With r²SCAN, we obtain for Mg4RhZn3 (space group P4/mmm) an unscreened free-electron (Drude) plasma energy of 6.55 eV, a minimum Drude plasma frequency over polarization directions of 6.27 eV, a lowest plasmon excitation energy of 12.60 eV, a negative of the ratio of the real to the imaginary part of the permittivity at 633 nm of 1.5, a solar absorptance of an opaque sample of 22 % and a fraction of daylight transmitted by a 10-nm-thick film of 24 %.
Calculations on Ag$_3$Al (space group Imm2) with r²SCAN yield a C$_{abs}$/V of a small sphere in water (400–700 nm) of 20 μm²/μm³ and a C$_{abs}$/V of a small sphere in water (700–1350 nm) of 3.3 μm²/μm³.